Calculated properties

Crystal  Space group  System  Theory  Remark  Isotropic ³¹P hyperfine coupling constant [MHz]  ³¹P dipolar HFC A_dip (A∥ = A_iso + 2A_dip) [MHz]
zinc-blende InP  -  Si-for-In substitution complexed with a P-on-In antisite defect (SiIn–PIn), charge +2, spin 1/2, about Cs symmetry, nucleus: P with 1 P at 2.25 Å and 3 In at 2.63 to 2.66 Å, 4.29 Å from the atom with the most spin  hybrid DFT (HSE06)  the isotropic part lacks core polarization  68.7  23.2
zinc-blende GaP  F-43m  Ga on P's site, charge +1, spin 3/2, about Td symmetry, nucleus: P with 4 Ga at 2.35 to 2.36 Å, 7.72 Å from the atom with the most spin, mean of 12 alike  hybrid DFT (HSE06)  the ground state is unsure; the isotropic part lacks core polarization  6.70  1.90